BiCdBaF (P4/nmm, No. 129); PET-MAD-S 1.6 (machine-learned potential) (remark: doubtful: the cell is unstable against strain in DFT); B0: 36 GPa
Al2Au2ZrHf (P-62m, No. 189); PET-OMat-S (machine-learned potential); Voigt–Reuss–Hill shear modulus: 57.69 GPa; Young's modulus (Voigt–Reuss–Hill average): 150.8 GPa; elastic stiffness constant C11: 188.8 GPa; elastic stiffness constant C12: 85.44 GPa; elastic stiffness constant C13: 110.7 GPa; elastic stiffness constant C33: 180.7 GPa